Computed values

crystal  space group  system  theory  −ΔE_rxn for N₂ uptake [eV per molecule]  N₂ mass uptake (step 1) [%]
half-Heusler MgCuSb  F4̄3m, No. 216  species: N2, one step: N2  GGA-PBEsol  1.59  2.2